Computed values

Sc₃IrO₇ (space group No. 20)
functional: DFT-r2SCAN
remark: without LO-TO splitting
highest zone-center phonon: 849 cm⁻¹